{"compound": "*CH3NH → *CH3N + *H on NiSi2(111) (Si-terminated)", "method": "rev-vdW-DF2", "remark": "not checked against measurements", "reaction energy at infinite separation of the adsorbed species [eV]": 0.95}
{"compound": "dissociation of adsorbed CH2NH into adsorbed CH2N and an adsorbed H atom on Ni-terminated δ-Ni2Si(100) (axes b < a < c)", "method": "optB88-vdW//rev-vdW-DF2", "remark": "not checked against measurements", "reaction energy at infinite separation of the adsorbed species [eV]": 0.23}
{"compound": "the reaction Al(CH3CH(CH2)CH3)2(EtCp)* → Al(CH3CH(CH2)CH3)(EtCp)* + CH3CH(CH2)CH3* on Al/Co-terminated CoAl(110)", "method": "r2SCAN+rVV10//rev-vdW-DF2", "remark": "this method puts whole depositions too far uphill; the program warned about an electronic state; the slab's lower magnetic state isn't used", "reaction energy at infinite separation of the adsorbed species [eV]": -0.67}
{"compound": "hydrogen-terminated silicon (110) with one Si-H bond per top-layer atom", "system": "etch step (*Si)(*SiH)2SiF + F2(g) → (*Si)(*SiH)SiF2 + *SiHF (F2 breaking the Si-Si chain bond), 1.25 nm² supercell", "method": "rev-vdW-DF2//r2SCAN+rVV10", "remark": "not checked against measurements; the molecule's second half may instead land elsewhere or escape", "ΔE_rxn from isolated reactants to product [eV]": -6.63}
{"compound": "reaction Ti(Cp)* + H* → Ti* + CpH* on Al-terminated γ-TiAl(110)", "method": "r2SCAN+rVV10//rev-vdW-DF2", "remark": "this method puts whole depositions too far uphill; the energy of spin polarization is rev-vdW-DF2's; the slab's lower magnetic state isn't used", "reaction energy at infinite separation of the adsorbed species [eV]": 2.97}
{"compound": "reaction CH3C(CH2)CH2* + O* → tmm* + OH* on Mo(111)", "system": "tmm: trimethylenemethane", "method": "rev-vdW-DF2", "remark": "not checked against measurements", "reaction energy at infinite separation of the adsorbed species [eV]": 0.19}
{"compound": "the reaction PH3* → PH2* + H* on Mo/N-terminated β-Mo2N(001)", "method": "r2SCAN+rVV10//rev-vdW-DF2", "remark": "not checked against measurements", "reaction energy at infinite separation of the adsorbed species [eV]": -0.98}
{"compound": "surface reaction C2H2(ads) → CHC(ads) + H(ads) on Al/Ni-terminated NiAl(110) initially covered with 3.2 I adatoms per nm²", "system": "0.94 nm² surface supercell", "method": "RPBE//rev-vdW-DF2", "remark": "not checked against measurements", "reaction energy at infinite separation of the adsorbed species [eV]": 0.67}
{"compound": "bare W(110) surface", "system": "reaction HfCp2Me2 → Hf(C5H5)2Me* + Me* (HfCp2Me2 = bis(cyclopentadienyl)dimethylhafnium) at a full inhibitor layer of aniline (bound by aniline → C6H6N* + ½ H2; 2.0 per nm²), 1.48 nm² surface unit cell", "method": "rev-vdW-DF2//r2SCAN+rVV10", "remark": "not checked against measurements", "energy of the adsorbed products relative to the separated reactants [eV]": 0.19}
{"compound": "reaction of adsorbed Al(CH3)3 with adsorbed RhCl(CO)2 to form adsorbed Al(CH3)3Cl and Rh(CO)2 on Rh(111)", "method": "rev-vdW-DF2", "remark": "this method puts whole depositions too far uphill; a pose with a barely broken bond is lower", "reaction energy at infinite separation of the adsorbed species [eV]": 1.08}
{"compound": "a-Al2O3 with an OH site density of 7.2 sites/nm²", "system": "reaction [C2H5O]* + Mo(PhEt)2 → [C2H5O]Mo(PhEt)* + PhEt (Mo(PhEt)2 = bis(ethylbenzene)molybdenum) at a full inhibitor layer of ethanol (bound by EtOH + OH* → C2H5O* + H2O; 5.4 per nm²), less one molecule per cell,, 1.11 nm² surface unit cell", "method": "optB88-vdW//r2SCAN+rVV10", "remark": "not checked against measurements; one patch of a glass that a learned potential made; the separated products may be too high; the slab has a lower form", "reaction energy between isolated reactants and isolated products [eV]": 1.90}
{"compound": "otherwise H-terminated 4H-SiC(11-20)", "system": "reaction C2H5* → H* + C2H4(g) (β-hydride elimination; the group's β H atom goes to the Si atom that bore the alkyl) at two bonded surface atoms (Si-C2H5 and C-H), surface cell area 1.07 nm²", "method": "rev-vdW-DF2//r2SCAN+rVV10", "remark": "not checked against measurements", "overall reaction energy, products separated [eV]": 1.38, "reaction energy, final state = products on the surface before desorption [eV]": 1.19, "ΔE_des of the gaseous product [eV]": 0.19}
{"compound": "cleavage of SiF3CH3* into CH3* and SiF3* on MnP-type RhSi(011) terminated by Si (axis convention b < a < c)", "method": "optB88-vdW//rev-vdW-DF2", "remark": "not checked against measurements", "reaction energy at infinite separation of the adsorbed species [eV]": -0.75}
{"compound": "*Al(CH3)2Br → *Al(CH3)2 + *Br on Al3Ti(110) (Al-terminated)", "method": "optB88-vdW//rev-vdW-DF2", "remark": "this method puts whole depositions too far uphill; an adsorbate has partly split", "reaction energy at infinite separation of the adsorbed species [eV]": -0.05}
{"compound": "Ta(110) with 3.3×10¹⁴ cm⁻² Br adsorbed on the terrace", "system": "etch step *TaBr3 + *Br → TaBr4(g) (the Ta is an adatom, and takes Br from the terrace), surface unit cell of 1.23 nm²", "method": "rev-vdW-DF2//r2SCAN+rVV10", "remark": "not checked against measurements", "reaction energy to the most stable adsorbed product state found [eV]": 0.24}
{"compound": "β-Si3N4(0001) surface with 6.0 NH2 groups and 6.0 NH groups per nm²", "system": "etch step (*N)2HfF2 + HCl(g) → (*N)HfClF2 + *NH (HCl breaking the Hf-N back bond; once the site has reacted with 1 HF; Hf in place of the reacting Si atom; the site also has a dative bond to *NH; the site also has a dative bond to *NH2), 1.50 nm² supercell", "method": "rev-vdW-DF2//r2SCAN+rVV10", "remark": "not checked against measurements; other bonds change too", "energy of reaction from isolated reactants to product at the most favorable site sampled [eV]": -1.16}